Calculated properties

Q: What does DFT-r2SCAN give for Na2PdO3 in C2/m (at 300 K)?
A: The 50% quantile of the κ$_{L}$-weighted phonon frequency distribution is 100 cm^-1 and the 90% quantile of the κ$_{L}$-weighted phonon frequency distribution is 222 cm^-1.

Task: estimate the DFT-r2SCAN result for ScCuSi in P$\bar{6}$2m.
Answer: mean Sc on-site force constant 146 N/m, mean Cu on-site force constant 87 N/m and mean Si on-site force constant 158 N/m

Task: estimate the DFT-r2SCAN result for MgZnGeO$_{4}$ in P4$_{1}$22.
Answer: rms thermal displacement of O atoms parallel to c at 298 K 0.067 Å and rms thermal displacement of O atoms normal to the c axis at 298 K 0.066 Å

Q: What does r²SCAN+U give for CrMoF$_{6}$ in R$\bar{3}$ (temperature: 600 K)?
A: The κ$_{lat}$ is 5.3 W/m·K, the isotopically pure lattice thermal conductivity is 5.3 W/m·K, the lattice thermal conductivity at a grain size of 100 nm is 4.4 W/m·K, the lattice contribution to the thermal diffusivity is 1.7 mm²/s, the C$_{V}$ is 3.04 MJ/(m³ K) and the heat-capacity-weighted anharmonic linewidth (% of frequency) is 4.0.